r²SCAN run on Al3Hf (#139), free-standing (001) nanofilm (thickness 0.66 nm), D022 structure, 3 atomic layers, both faces Al-terminated finished: density of states at the Fermi level = 0.489 states/(eV atom)